According to DFT (LDA), Sr2Ag4Si3 (space group I-4m2) (remark: doubtful: it includes the strain energy of another functional's geometry) has a formation energy from the elements of -0.3 eV/atom.
At the optB86b-vdW level, BiSbTe3 (space group R3m) (remark: doubtful: it includes the strain energy of another functional's geometry) shows a formation energy from the elements of -0.2 eV/atom.
According to DFT-r2SCAN, Pb2CdSnSe4 (space group R-3m) has a formation energy from the elements of -0.6 eV/atom.
According to rSCAN, ordered Ba0.5Ca0.5Ta0.5Nb0.5O3 (space group F-43m) (remark: doubtful: it includes the strain energy of another functional's geometry) has a formation energy from the elements of -3.1 eV/atom.
According to PET-OMat-S (machine-learned potential), AgScTe2 (space group I-42d) has a formation energy from the elements of -0.7 eV/atom.
According to MACE-MPA-0 (machine-learned potential), Ce2CoGe (space group P21/m) has a formation energy from the elements of -0.5 eV/atom.
At the DFT-PBEsol level, Sc2SnSe (space group Cmcm) shows a formation energy from the elements of -1.2 eV/atom.
At the MACE-MPA-0 (machine-learned potential) level, KScIn2Br6 (space group R3) (R3 order with 70% unlike pairs) shows a formation energy from the elements of -1.5 eV/atom.
At the WC level, V4CrFe3 (space group P4/mmm) (remark: doubtful: it includes the strain energy of another functional's geometry) shows a formation energy from the elements of -0.2 eV/atom.
At the PET-MAD-S 1.6 (machine-learned potential) level, CdScAlSe2Te2 (space group C2) shows a formation energy from the elements of -1.0 eV/atom.
According to DFT-r2SCAN, CaSF6 (space group C2/m) has a formation energy from the elements of -2.4 eV/atom.
At the DFT-PBEsol level, ordered In0.5Al0.5Sb0.5As0.5 (space group Pmm2) shows a formation energy from the elements of -0.2 eV/atom.
At the DFT (LDA) level, ordered Ba0.5Sr0.5PtO3 (space group P3m1) (remark: doubtful: it includes the strain energy of another functional's geometry) shows a formation energy from the elements of -1.9 eV/atom.
According to DFT-PBEsol, In13C2 (space group R-3m) has a formation energy from the elements of 0.4 eV/atom.
According to DFT-PBEsol, HfRh5 (space group Cmmm) has a formation energy from the elements of -0.5 eV/atom.
According to DFT (LDA), C2H6Cd (space group P21/c) (remark: doubtful: it includes the strain energy of another functional's geometry) has a formation energy from the elements of 0.0 eV/atom.